DFT results

1. the reaction OH* → H* + O* on Mo(110): harmonic transition-state theory on rev-vdW-DF2 (remark: this method missed its lab check on barriers) log10 k_f(200 °C) in s⁻¹ 8.0, log10 k_f(300 °C) in s⁻¹ 8.9, log10 k_f(400 °C) in s⁻¹ 9.6, 300 °C reverse rate constant per site at unit coverages, log10(k/s⁻¹) -1.6
2. Ru(acac)(CO)* dissociation on Ru(0001) (forming Ru(CO)* + acac*), acac: acetylacetonate: harmonic transition-state theory on r2SCAN+rVV10//rev-vdW-DF2 (remark: the same calculation in rev-vdW-DF2 missed its lab check on barriers; DFT didn't follow the whole path) log10 k_f(200 °C) in s⁻¹ 5.7, log10 k_f(300 °C) in s⁻¹ 6.6, log10 k_f(400 °C) in s⁻¹ 7.3, 300 °C reverse rate constant per site at unit coverages, log10(k/s⁻¹) 8.5
3. reaction Al(hfac)* → Al* + hfac* on Rh(111), hfac: hexafluoroacetylacetonate: harmonic transition-state theory on optB88-vdW//rev-vdW-DF2 (remark: the same calculation in rev-vdW-DF2 missed its lab check on barriers) log10 k_f(200 °C) in s⁻¹ -2.8, log10 k_f(300 °C) in s⁻¹ 0.0, log10 k_f(400 °C) in s⁻¹ 2.0, 300 °C reverse rate constant per site at unit coverages, log10(k/s⁻¹) 10.8